First-principles data

According to r2SCAN with semicore states, the 48 Ga atoms in a-In–Ga–Zn–O with cation ratio In:Ga:Zn = 1:4:1 (defect-free, melt-quenched sample 8) (remark: such values missed their lab check; a learned potential made the glass) has a mean size of the quadrupole coupling C_Q of ⁷¹Ga (over all) of 17.8 MHz, a mean size of the quadrupole coupling C_Q of ⁷¹Ga (over the 30 bonded to 4 O) of 17.1 MHz, a mean size of the quadrupole coupling C_Q of ⁷¹Ga (over the 14 bonded to 5 O) of 17.5 MHz and a mean size of the quadrupole coupling C_Q of ⁷¹Ga (over the 4 bonded to 6 O) of 24.4 MHz.
According to PBEsol ΔSCF on r2SCAN+rVV10 geometries, a C atom (bonded to 3 H and N; one of 3 alike) of intact adsorbed NMe3 on bare m-HfO$_{2}$(-111) surface (adsorbed at a surface density of 0.76 × 10¹⁴ per cm²) (remark: not checked against measurements) has a core-level C 1s binding-energy shift (relative to C bonded to 3 H and N in gaseous NMe3) of -0.09 eV.
According to DFT-r2SCAN, (100) cleavage with P replacing Mo atoms at the fracture plane in cubic Mo (Im-3m) (1 P per 4 primitive in-plane unit cells (planar density 2.52 × 10¹⁴ cm⁻²), electrically neutral cell, fracture plane between layers initially 1.58 Å apart) (remark: r2SCAN probably overstates the clean faces' magnetism) has a rigid separation energy (at a rigid opening of 0.25 Å) of 0.442 J/m², a rigid separation energy (at a rigid opening of 0.45 Å) of 1.132 J/m², a rigid separation energy (at a rigid opening of 0.58 Å) of 1.635 J/m², a rigid separation energy (at a rigid opening of 0.65 Å) of 1.907 J/m², a rigid separation energy (at a rigid opening of 0.9 Å) of 2.835 J/m² and a rigid separation energy (at a rigid opening of 1.4 Å) of 4.324 J/m².
According to rev-vdW-DF2//r2SCAN+rVV10, the reaction Ti(Me2amd)2* + H(Me2amd)(g) → Ti(Me2amd)3* + H* (on O) (Me2amd = N,N'-dimethylacetamidinate) at a top Ti atom (originally bonded to 5 O) on pristine rutile TiO$_{2}$(110) (cell area 1.15 nm²) (remark: not checked against measurements; a state may be metastable; crowded by its periodic images; sensitive to the slab's thickness) has a reaction energy of the ligand's uptake of 0.63 eV.